DFT results

bare TiN(100), surface Ti atom (bonded to 5 N, and to N of the adsorbate; 0.2 Å above the adsorbate-free surface's top heavy atom) beside the adsorbed product of the step NH3 → NH2* + H* (NH3 dissociates at a bond to H), coverage 0.86 per nm² / RPBE ΔSCF on r2SCAN+rVV10 geometries (remark: its lab check passed, but had no case like this; the program warned about the relaxation's electronic state; the product may have lower forms) / E_B(Ti 2p3/2) − E_B(substrate Ti 2p3/2): 0.57 eV
clean anatase-TiO2(101) slab, surface Ti atom (bonded to 5 O, and to Cl of the adsorbate; 0.8 Å below the adsorbate-free surface's top heavy atom; one of 2 alike) beside intact adsorbed MoOCl4, areal coverage of 0.86 per square nanometer / PBEsol ΔSCF on r2SCAN+rVV10 geometries (remark: its lab check passed, but had no case like this; partly dissociated, with a bond stretched by over 18%; at best metastable, as a reacted form is lower; less sure for a transition metal in a compound) / E_B(Ti 2p3/2) − E_B(substrate Ti 2p3/2): -0.13 eV
Ir(111)-(2×2)-O (θ = 1/4, fcc sites), Ti atom (in Br3Ti; bonded to 3 Br, and to 2 O of the surface) of reacted TiBr4 (split into Br3Ti (on Ir and O) and Br (on Ir)), areal coverage of 0.98 per square nanometer / PBEsol ΔSCF on r2SCAN+rVV10 geometries (remark: not checked against measurements; other products may be lower; less sure for a transition metal in a compound) / work-function-corrected Ti 2p3/2 binding energy shift vs. Ti with 4 bonded Br neighbours in TiBr4 vapour (Φ of the adsorbate-free surface added): -2.86 eV
Ag(111) (clean surface), Ti atom (in Cl3Ti; bonded to 3 Cl, and to 3 Ag of the surface) of the adsorbed product of the step TiCl4 → TiCl3* + Cl*, areal coverage of 0.87 per square nanometer / RPBE ΔSCF on r2SCAN+rVV10 geometries (remark: not checked against measurements; the product may have lower forms; less sure for a transition metal in a compound) / work-function-corrected Ti 2p3/2 binding energy shift vs. Ti with 4 bonded Cl neighbours in TiCl4 vapour (Φ of the adsorbate-free surface added): -5.14 eV